At the r2SCAN level, Y4Pd3 (R-3m, no. 166) shows an interband ε2 (3 eV) of 5.4 and an interband ε2 (5 eV) of 7.5.
At the r2SCAN level, TlIr(PO4)2 (C2/m, no. 12) shows a nearest neighbours (P–O) of 1.48 Å, a nearest neighbours (Ir–O) of 1.94 Å and a nearest neighbours (Tl–O) of 2.89 Å.
At the r²SCAN+rVV10 shifted to the HSE06 gap level, NaLaBr4 (P2/c, no. 13) shows a refractive index at long wavelengths of 1.79, an electronic permittivity of 3.20, a refractive index at 589 nm of 1.82, a birefringence at long wavelengths of 0.043, a birefringence at 589 nm of 0.048 and a Abbe number of 32.
According to r2SCAN, EuNi6S8 (R-3, no. 148) (remark: metallic, and in good metals electrons carry most of the heat) has a bulk over shear modulus of 2.27, a longitudinal sound speed of 4.46 km/s, a transverse sound speed of 2.35 km/s, a mean sound speed of 2.63 km/s, a Debye temperature of 307 K and a minimum lattice thermal conductivity of 0.79 W/(m K).
At the r²SCAN+rVV10 level, Fe2RhSe4 (C2/m, no. 12) shows a states at the Fermi level of 0.42 per eV per atom.
At the r2SCAN level, MgVPd4 (P4/mmm, no. 123) shows a volume of 15 Å³/atom.
At the r2SCAN level, La3U2Tc4 (C2/m, no. 12) shows a formation energy of -0.1 eV/atom.
According to r2SCAN, Pd5SiSb (P4/mmm, no. 123) has an electrons per atom (filled shells, Pd 4d) of 9.3, a band centre from the Fermi level (filled shells, Pd 4d) of -3.40 eV, an electrons per atom (filled shells, Si 3p) of 2.7, a band centre from the Fermi level (filled shells, Si 3p) of -4.44 eV, an electrons per atom (filled shells, Sb 5s) of 1.6 and a band centre from the Fermi level (filled shells, Sb 5s) of -10.08 eV.
At the r2SCAN level, HfTaCo (Ima2, no. 46) shows a unscreened plasma energy of free electrons of 2.66 eV, a least unscreened plasma energy over polarisations of 2.30 eV, a lowest plasmon of 19.41 eV, a plasmonic quality −ε1/ε2 at 633 nm of 0.11, a sunlight absorbed by an opaque piece of 37 % and a daylight through a 10 nm film of 18 %.
At the r2SCAN level, tin-119 Mössbauer spectra of IrAu2Sn6 (Immm, no. 71) shows a mean isomer shift against CaSnO3 or SnO2 of 2.32 mm/s.
According to HSE06, Fe4O5F3 (Pc, no. 7) has a sizes of the largest moments within atomic spheres (Fe) of 3.97 μB and a sizes of the largest moments within atomic spheres (O) of 0.11 μB.
According to r²SCAN+rVV10, NaPb2GaI6 (R3) has a mean Bader basin volume (Na) of 10.1 Å³, a mean Bader basin volume (Pb) of 27.1 Å³, a mean Bader basin volume (Ga) of 24.2 Å³ and a mean Bader basin volume (I) of 52.0 Å³.